{"compound": "cubic GeNi4O8Ti", "space_group": "No. 216", "method": "HSE06 hybrid DFT", "E (HSE06) [GPa]": 218, "shear modulus μ [GPa]": 82.7, "bulk modulus of elasticity [GPa]": 200, "lowest shear modulus over all planes and directions [GPa]": 73.5}